DFT results

[GGA-PBEsol] Si(100)-(2×1), with one OH and one H on each dimer, and every OH on the same side of the row, band of the Hf-O stretch of O bonded to Hf and Si (mixed with the motion of the slab's own bonds; Si-O stretch of O bonded to Hf and Si; one mode per cell) at the reacting site before the step O-H* + O-HfCl3* → (O)2HfCl2* + HCl (earlier: HfCl4 binds at O-H and loses Cl as HCl), 1.2 nm² cell: mean length of the stretching bonds = 1.924 Å
[r2SCAN+rVV10] β-Si3N4(0001) with NH2 and NH coverages of 6.0 and 6.0 nm⁻², band of the antisymmetric N-C stretch of CH3 bonded to N (one mode per cell) at the reacting site after the step N-H* + SiMe3(NMe2) → N-SiMe2(NMe2)* + CH4, 1.5 nm² cell (remark: the product may have lower forms): mean length of the stretching bonds = 1.453 Å, Cartesian force constant between the bond's two atoms (along the bond) = 20.5 eV/Å²
[rev-vdW-DF2] (101)-oriented alpha-cristobalite SiO2 with 4.9 Q3 Si-OH surface sites per nm², band of the C-C stretch of CH bonded to two C and Zr (mixed with the bend of CH bonded to two C and Zr; the higher in wavenumber of 2 such; 2 modes per cell) at the reacting site after the step O-SiMe3* + ZrCp(NMe2)3 → O-Zr(C5H5)(NMe2)2* + SiMe3(NMe2) (earlier: SiMe3(NMe2) binds at O-H and loses NMe2 as HNMe2), 1.6 nm² cell (remark: the product may have lower forms): mean length of the stretching bonds = 1.421 Å
[GGA-PBEsol] m-HfO2(001), aminated, with bridging NH2 and bridging OH densities of 3.8 and 3.8 per nm² respectively, band of the O-H stretch of hydrogen-bonded OH bonded to two Hf (the lower in wavenumber of 2 such; one mode per cell) at the reacting site after the step N-H* + HfCl4 → N-HfCl3* + HCl, 1.1 nm² cell (remark: the product may have lower forms): mean length of the stretching bonds = 1.039 Å